{"formula": "GaCu2La2", "sg": "Immm, No. 71", "xc": "r²SCAN", "remark": "metallic, and in good metals electrons carry most of the heat", "Wiedemann–Franz estimate of the electron thermal conductivity in PBEsol at room temperature [W/m-K]": 6.4, "K/G": 3.42, "longitudinal speed of sound [km/s]": 3.52, "transverse elastic wave velocity vt [km/s]": 1.62, "Debye sound velocity vD [km/s]": 1.82, "Debye temp. [K]": 194, "glass limit of κ_lat [W/m-K]": 0.48}
{"formula": "Ag8InSn2", "sg": "C2/m", "xc": "r²SCAN", "D(EF) [per eV per atom]": 0.29}
{"formula": "ThTl3Cl7", "sg": "Cm, No. 8", "xc": "r2SCAN+rVV10 shifted to the HSE06 gap", "threshold energy for direct absorption of 1 per micrometer [eV]": 4.92, "calculated absorption onset relative to the band gap [eV]": 0.15, "threshold energy for direct absorption of 10 per micrometer [eV]": 5.07, "absorption coefficient at 589 nm from direct transitions [per μm]": 0.00, "ideal solar conversion efficiency of a 0.5 micron thick PV cell without phonon-assisted absorption [%]": 0.0}
{"formula": "Ga3Au4Ca2Ge", "sg": "P-4m2, No. 115", "xc": "r²SCAN", "electron occupation of the 5d subshell per gold atom": 9.6, "mean energy of the filled gold 5d states measured from the Fermi level [eV]": -5.26, "electron occupation of the 4s subshell per gallium atom": 1.5, "mean energy of the filled gallium 4s states measured from the Fermi level [eV]": -6.55, "electron occupation of the 4p subshell per gallium atom": 2.6, "mean energy of the filled gallium 4p states measured from the Fermi level [eV]": -3.26}
{"formula": "Mn2La4As5", "sg": "P-3m1, No. 164", "xc": "r2SCAN+rVV10", "average volume per atom [Å³/atom]": 26.0}
{"formula": "HfBaNa2F8", "sg": "P2/m, No. 10", "xc": "r²SCAN", "enthalpy of formation [eV atom⁻¹]": -3.70}
{"formula": "Sc4CuGa3", "sg": "R-3m", "xc": "r²SCAN", "mean interband ε″ (800–2500 nm)": 17}
{"formula": "Sn4RuNiCa2", "sg": "Amm2, No. 38", "xc": "r²SCAN", "calculated band gap with SOC [eV]": 0.00}
{"formula": "SnPd6Mo", "sg": "P4/mmm, No. 123", "xc": "r²SCAN", "N(EF) including spin-orbit coupling [per eV per atom]": 0.56}
{"formula": "Y2RhCu", "sg": "P21/m", "xc": "r²SCAN", "shear elastic modulus [GPa]": 23.0, "modulus of elasticity in tension [GPa]": 63.2, "Poisson's ratio σ": 0.37, "mass density [g cm⁻³]": 6.68, "incompressibility K [GPa]": 80.2, "Ranganathan–Ostoja-Starzewski anisotropy index": 1.5}
{"formula": "C12H13N3O4", "sg": "Cc, No. 9", "xc": "r2SCAN+rVV10", "avg. Bader vol. (C) [Å³]": 10.1, "avg. Bader vol. (H) [Å³]": 5.3, "avg. Bader vol. (O) [Å³]": 16.4, "avg. Bader vol. (N) [Å³]": 10.6}
{"formula": "Mo2Sc3Si3", "sg": "P6_3/mcm, No. 193", "xc": "r²SCAN", "average Sc Bader charge [e]": 1.39, "average Mo Bader charge [e]": 0.13, "average Si Bader charge [e]": -1.41}
{"formula": "Hf2Pt3", "sg": "Cmcm", "xc": "r²SCAN", "lightness in the CIE L*a*b* color space": 67, "CIELAB red-green coordinate a*": -3, "b* (CIELAB color)": -3, "chroma (C*ab)": 4}
{"formula": "C8H13NO3S", "sg": "P21", "xc": "HSE", "calculated lowest direct bandgap [eV]": 6.63, "calculated band gap with SOC [eV]": 6.53}
{"formula": "Fe6GaAl5", "sg": "Cmmm", "xc": "r²SCAN", "elastic constant C11 [GPa]": 206, "elastic constant C12 [GPa]": 151, "elastic constant C13 [GPa]": 81.3, "elastic constant C22 [GPa]": 206, "elastic constant C23 [GPa]": 81.0, "elastic constant C33 [GPa]": 230}
{"formula": "URb2Cl4F2", "sg": "C2/m, No. 12", "xc": "r2SCAN+U", "abs(CQ) for Cl [MHz]": 7.56, "highest pure quadrupole resonance frequency of chlorine [MHz]": 4.07, "Vzz(F) [×10²¹ V/m²]": 2.38, "ηQ(F)": 0.39}
{"formula": "Ga2Hf", "sg": "I4_1/amd, No. 141", "xc": "r²SCAN", "mean interband ε″ (800–2500 nm)": 37}
{"formula": "In2Pd3Hf", "sg": "Cmmm, No. 65", "xc": "r²SCAN", "average volume per atom [Å³/atom]": 17.8}
{"formula": "RbI2Br", "sg": "Pnma", "xc": "r2SCAN+rVV10", "electron occupation of the 4p subshell per rubidium atom": 6.0, "DOS-weighted average of E − E_VBM over occupied Rb 4p states [eV]": -9.74, "electron occupation of the 5p subshell per iodine atom": 5.1, "DOS-weighted average of E − E_VBM over occupied I 5p states [eV]": -1.58, "electron occupation of the 4p subshell per bromine atom": 5.6, "DOS-weighted average of E − E_VBM over occupied Br 4p states [eV]": -1.35}
{"formula": "SnSc6S4", "sg": "Cmcm, No. 63", "xc": "r²SCAN", "calculated electronic band gap [eV]": 0.00}
{"formula": "Sr3NiRh2O9", "sg": "P-3m1", "xc": "r2SCAN+U", "bulk modulus B0 [GPa]": 161}
{"formula": "Hf3N4", "sg": "Pnma", "xc": "r²SCAN", "electron effective mass along the b axis [m0]": 0.34, "electron effective mass along c [m0]": 0.98, "effective mass of electrons along the crystallographic a axis [m0]": 1.7}
{"formula": "CeRa2S4", "sg": "Pbam, No. 55", "xc": "r2SCAN+rVV10 shifted to the HSE06 gap", "RI at 589 nm (along a)": 2.46, "n (E ∥ b, λ = 589 nm)": 2.53, "index of refraction along c at a wavelength of 589 nm": 2.63}
{"formula": "TlNiVBr6", "sg": "C2", "xc": "r2SCAN+U+rVV10", "abs(m_spin) on Ni (SOC) [Bohr magnetons]": 1.62, "abs(m_spin) on V (SOC) [Bohr magnetons]": 1.85}
{"formula": "PdSe2S2", "sg": "P-1, No. 2", "xc": "r²SCAN", "shear elastic modulus [GPa]": 21.1, "modulus of elasticity in tension [GPa]": 54.0, "Poisson's ratio σ": 0.28, "mass density [g cm⁻³]": 5.16, "incompressibility K [GPa]": 40.1, "Ranganathan–Ostoja-Starzewski anisotropy index": 1.4}
{"formula": "In2ZnTeS3", "sg": "P1, No. 1", "xc": "r2SCAN+rVV10 shifted to the HSE06 gap", "589 nm refractive index along an indicatrix axis inclined at 59° to b": 2.74, "589 nm refractive index along an indicatrix axis inclined at 38° to a": 2.76, "RI at 589 nm (28° from the c axis)": 2.89}
{"formula": "Pt5Rh4Fe", "sg": "Pmmm, No. 47", "xc": "r²SCAN", "enthalpy of formation [eV atom⁻¹]": -0.09}
{"formula": "Cu2Y2P3", "sg": "C2/m, No. 12", "xc": "r²SCAN", "elastic constant C46 [GPa]": -7.8}
{"formula": "beta-rhodium(III) oxide", "xc": "r2SCAN with spin–orbit coupling", "valence-band spin splitting [meV]": 0.00, "valence-band spin-splitting constant [eV Å]": 0.00, "spin-orbit-induced spin splitting in the conduction band [meV]": 0.00, "conduction band spin splitting parameter αc [eV Å]": 0.00}
{"formula": "PbHoCuSe3", "sg": "Pnma", "xc": "r²SCAN", "electron effective mass m* [m0]": 0.60}
{"formula": "Ta2NbSi2", "sg": "P4/mbm", "xc": "r²SCAN", "Si–Si nearest-neighbor distance [angstrom]": 2.42, "nearest-neighbour Ta–Si distance [angstrom]": 2.59, "nearest-neighbour Nb–Si distance [angstrom]": 2.64}
{"formula": "ScTi2Ga4", "sg": "I4/mmm", "xc": "r²SCAN", "maximum local spin magnetic moment μ_spin within a sphere [Bohr magnetons]": 0.66}